Calculated properties

1. extra cadmium atom in fluorosilicate glass (SiOF) with F content of 7%, defect charge 0, energetically preferred site of each cell, arithmetic mean over cells: r2SCAN meta-GGA (remark: not checked against measurements; the glass is a bond-switching model) incorporation energy with respect to bulk Cd 1.01 eV, solution energy relative to a free Cd atom -0.06 eV
2. gaseous Te(tBu), name: (tert-butyl)tellurium: ωB97M-V//ωB97X-D3(BJ) (remark: not checked against measurements) vertical ionization potential 8.03 eV, adiabatic IP 7.98 eV, vertical electron affinity (VEA) 1.71 eV, EA (adiabatic) 1.77 eV, vertical electron detachment energy of the anion 1.78 eV
3. the reaction Al(CH3)3* → Al(CH3)2* + CH3* on Al/Co-terminated CoAl(110) precovered with 14.3 Al per nm², 0.91 nm² cell: r2SCAN+rVV10//rev-vdW-DF2 (remark: the same calculation in rev-vdW-DF2 missed its lab check on clean surfaces' barriers; no saddle, as the path falls straight to the products; the slab's lower magnetic state isn't used; DFT didn't follow the whole path; the top lies below the separated reactants or products) highest energy on the proposed pathway, relative to the vapour-phase reactant -1.51 eV
4. amorphous HfO2 with 6.7 OH/nm², reaction O-H* + HfCp2Me2 → O-Hf(C5H5)2Me* + CH4 (HfCp2Me2 = bis(cyclopentadienyl)dimethylhafnium) at a full inhibitor layer of acetylacetone (enol) (bound by Hacac + OH* → C5H7O2* + H2O; 3.3 per nm²), less one molecule per cell,, cell footprint 1.19 nm², gas pressure set to 10 Pa: transition-state theory on r2SCAN+rVV10 (remark: not checked against measurements; a higher saddle may lie on the way; a spectator ligand has slipped on or left its metal; an unconfirmed saddle; one patch of a glass that a learned potential made; the separated products may be too high; with estimated vibrations) log10(r_net / s⁻¹) per site at 150 °C, competing reactions neglected -24.8, log10(r_net / s⁻¹) per site at 250 °C, competing reactions neglected -20.5, log10(r_net / s⁻¹) per site at 350 °C, competing reactions neglected -17.7
5. the aqueous cleavage of the Si-O bond of Si(CH3)(OH)2-OSi(OH)3 (a cluster model of a low-k organosilicate) by HF with H3O⁺, 3 further explicit waters, etchant at 1 mol/L, its parts already together, associative path: PBE0-D3(BJ)/SMD//B3LYP-D4 (remark: this method missed its lab check; in ωB97M-V/SMD it lies below a neighboring minimum, so is no barrier from that side) ΔG(TS3, H transfer) vs. separated reactants at 25 °C 45.2 kJ/mol
6. InGaZnO4 in the amorphous phase, O atom (bonded to 3 Ga; 2.86 Å from the defect) at interstitial H (charge +1; as a hydroxyl; nearest metals Ga at 2.4 Å, Ga at 2.7 Å, Zn at 2.7 Å, Ga at 2.8 Å and Ga at 3.2 Å): LAK on r2SCAN geometries (remark: such values missed their lab check; a learned potential made the glass; includes a lasting rearrangement of the glass) ¹⁷O quadrupolar coupling constant C_Q 5.02 MHz
7. the aqueous cleavage of the Ge-O bond of Ge(OH)F2-OGe(OH)3 (a cluster model of GeO2) by H2O2 (keeping its O-O bond), 3 further explicit waters, etchant at 1 mol/L, associative path: r2SCAN-D4/SMD//B3LYP-D4 (remark: this method missed its lab check) Gibbs energy of the third reaction intermediate (adduct) minus the summed Gibbs energies of the individual reactants at 25 °C -3.7 kJ/mol, G_rel of the 4th TS (H transfer, 25 °C, zero at separated reactants) -0.8 kJ/mol, ΔG_IM4 relative to the sum of the isolated reactants (adduct, T = 25 °C) 0.9 kJ/mol, relative Gibbs energy of transition state 5 (Ge–O scission, 25 °C, separated reactants = 0) 11.5 kJ/mol, ΔG(separated reactants → product complex) at 25 °C 0.2 kJ/mol
8. MoF2* → MoF* + F* on Mo(110) precovered with 10.7 C/nm², simulation cell of 1.12 nm² in the surface plane: r2SCAN+rVV10//rev-vdW-DF2 (remark: the same calculation in rev-vdW-DF2 missed its lab check on clean surfaces' barriers; the surface itself rearranges; the layer rearranges into a lower form than its reference; the layer has a lower arrangement that the search missed; the layer rearranges into a higher form than its reference, and a lower one may exist; may include a further rebuilding of the surface; the saddle is mainly another motion than the bond's breaking) reverse barrier referenced to the products adsorbed separately 0.12 eV
9. the gas-phase dissociation MoMe(CO)3 → Mo(CO)3 + CH3: CCSD(T)//ωB97X-D3(BJ) (remark: not checked against measurements) BDE at 0 K 1.60 eV
10. Al-N bond breaking by HF2⁻(aq) in AlN modeled as an Al(OH)2(H2O)-NHAl(OH)2(H2O) cluster, 1 M etchant, 3 more waters treated explicitly, bond from the metal to the incoming group forms first: ωB97M-V/SMD//B3LYP-D4 (remark: this method missed its lab check; the metal has fewer neighbors than in many solids, so may react far more easily than its film; the metal may hold too few waters; ωB97M-V's barriers on metals are below measured ones; forms with a further bridge, which can be much lower, were left out) gas-phase electronic energy term in the Gibbs free energy barrier ΔG‡ at 25 °C 24.0 kJ/mol, implicit solvation term in ΔG‡ (25 °C) 31.9 kJ/mol, zero-point correction to the Gibbs free energy barrier at 25 °C -10.7 kJ/mol, thermal enthalpy correction to ΔG‡ (excluding ZPE) at 25 °C 1.4 kJ/mol, ΔG‡ − ΔH‡ at 25 °C (entropic term, −TΔS‡) -3.8 kJ/mol
11. cyclo[C(CH)CCHCHCH]* → cyclo[C(CH)CCCHCH]* + H* on Si-terminated IrSi(011) (b < a < c): harmonic transition-state theory on rev-vdW-DF2 (remark: this method missed its lab check on barriers) base-10 logarithm of the forward reaction rate constant in s⁻¹ at 200 °C 1.6, base-10 logarithm of the forward reaction rate constant in s⁻¹ at 300 °C 3.6, base-10 logarithm of the forward reaction rate constant in s⁻¹ at 400 °C 5.0, lg(k_rev/s⁻¹) at 300 °C, site-normalised, unit coverages 4.0
12. amorphous SiO2 with 4.1 OH per nm², reaction O-H* + Zr(NMe2)4 → O-Zr(NMe2)3* + HNMe2 (Zr(NMe2)4 = tetrakis(dimethylamido)zirconium) at a full inhibitor layer of acetic acid (bound by AcOH + OH* → C2H3O2* + H2O; 3.4 per nm²), 1.45 nm² cell: optB88-vdW//r2SCAN+rVV10 (remark: not checked against measurements; from a constrained structure, not a true saddle; one patch of a glass that a learned potential made; the slab has a lower form) transition-state energy referenced to the reactants at infinite separation -0.21 eV, barrier height measured from the adsorbed state 1.09 eV